Calculations on AgAl4 in R-3m (-2.4% uniaxial strain along [1-100]) with HISS yield a cell volume per atom of 16 Å³ per atom.

Calculations on SrClI in C2/m (same cell size and shape as CaClI) with r2SCAN+rVV10 yield a calculated direct band gap of 4.374 eV.

Calculations on Sc2O3 in Pbca (biaxial ε∥ = +2.4%, (100) plane) with r2SCAN (remark: doubtful) yield a hole conductivity effective mass (directional harmonic mean) of 1.448 m_0.

Calculations on HfTiAsSb in P63mc with PET-OMAD-S (machine-learned potential) yield a cell volume per atom of 20 Å³ per atom.